Within r²SCAN with HSE06's shift, non-crystalline HfO2-Ta2O5-Y2O3-La2O3 (18.5 mol% Ta2O5, 11 mol% Y2O3 and 7.5 mol% La2O3, balance HfO2) (remark: a learned potential made the glass) is found to have a calculated Tauc gap of 4.93 eV and a refractive index at 633 nm of 2.085.

Within r²SCAN with HSE06's shift, amorphous Sb40Ge13Se47 (remark: a learned potential made the glass; this method failed a lab check: Tauc gap, between like materials) is found to have a calculated Tauc gap of 0.791 eV.

Within r²SCAN+rVV10, amorphous Hf62La22Zr16 oxynitride with 11% N (remark: a learned potential made the glass) is found to have a density of 8.204 g/cm³, a Young's modulus of 131 GPa, a mean coordination of the cations of 6.42, a mean bond length of 2.216 Å and a formation energy of -3.51 eV/atom.

Within r²SCAN, amorphous Fe67Si20Zr7Ta6 (remark: a learned potential made the glass) is found to have a density of 7.714 g/cm³, a mean coordination of 12.4, a mean bond length of 2.638 Å and a formation energy of -0.101 eV/atom.

Within r²SCAN, non-crystalline Ga8Se63Si29 (remark: a learned potential made the glass) is found to have a static dielectric constant of 6.63.

amorphous As26Ge22Se52 was studied in r²SCAN+rVV10 (remark: a learned potential made the glass), where its density equals 4.420 g/cm³, its Young's modulus equals 18.4 GPa, its mean coordination equals 2.69, its mean bond length equals 2.419 Å and its formation energy equals -0.105 eV/atom.

non-crystalline Si0.68Al0.26Ti0.06OxNy (N/(N+O) = 0.09) was studied in r²SCAN (remark: a learned potential made the glass), where its calculated gap with tail states equals 2.74 eV.

Within r²SCAN, non-crystalline La2O3-TiO2-ZrO2-SiO2 (37.9 mol% La2O3, 13.8 mol% ZrO2 and 6.9 mol% SiO2, balance TiO2) (remark: a learned potential made the glass) is found to have a static dielectric constant of 23.4.

non-crystalline In2O3-Al2O3-SnO2 (26.4 mol% Al2O3 and 18.2 mol% SnO2, balance In2O3) was studied in r²SCAN (remark: a learned potential made the glass), where its static dielectric constant equals 13.7.

non-crystalline AlOxNy (N/(N+O) = 0.5) was studied in r²SCAN+rVV10 (remark: a learned potential made the glass), where its density equals 3.103 g/cm³, its Young's modulus equals 204 GPa, its mean coordination of the cations equals 4.18, its mean bond length equals 1.853 Å and its formation energy equals -2.23 eV/atom.

Within r²SCAN, non-crystalline Ge13S12Se75 (remark: a learned potential made the glass) is found to have a static dielectric constant of 7.32.

Within a learned potential, non-crystalline SiO2-Al2O3-MgO (27.9 mol% MgO and 21.2 mol% Al2O3, balance SiO2) is found to have a density of 2.575 g/cm³, a number density of 76.86 atoms/nm³ and a mean coordination of the cations of 4.266.